Calculated properties

* CoNiSi₄ (space group Pmmn, no. 59): WC electronic density of states near the Fermi level (within about 0.4 eV) 0.200 states/eV per atom
* Ca₃MgO₄ (space group Pmmm, no. 47), Li_{Mg}, sublattice concentration 1/4: SevenNet-0 (machine-learned potential) (remark: doubtful) energy of substitution 2.1 eV
* AlGa3P2As2 (space group P-1): PBEsol directional harmonic mean hole mass ⟨1/m_h*⟩⁻¹ 0.216 mₑ, ΔE_mix vs. P21/m Ga₂PAs and P21/m Al₂PAs -5.363 meV atom⁻¹
* tetragonal indium monotelluride (space group I4/mcm, no. 140), Si_{In} (4-fold site), 25% Si substitution: r2SCAN length of lattice vector a 8.412 angstrom, lattice parameter c 7.228 angstrom, average nearest-neighbor distance at the 4-coordinate dopant site 2.571 angstrom, volume change per atom -4.123 %
* MoSi2-type Ti₂Pd, Mo_{Ti}, sublattice concentration 1/18: r2SCAN electronic density of states near the Fermi level (within about 0.4 eV) 0.767 states/eV per atom
* La₄YCu₅ (space group P4/mmm, no. 123), (110) slab, film 10.0 angstroms in thickness: r²SCAN+SOC electronic density of states near the Fermi level (within about 0.2 eV) 0.917 states/eV per atom
* Ca2Cu4PtGe3 (space group P-4m2), neutral Pt-on-Ge antisite (4-fold site), 30-atom cell: HSE12s electronic density of states near the Fermi level (within about 0.4 eV) 0.322 states/eV per atom
* NbVF₆ (space group Fm-3m, no. 225), Hf_{Nb}, sublattice concentration 1/4: r2SCAN (remark: not the ground state) electronic density of states near the Fermi level (within about 0.4 eV) 0.474 states/eV per atom, spin polarisation near the Fermi level -20.18 %, cell spin magnetic moment 8.912 μB, largest on-site spin moment 2.344 μB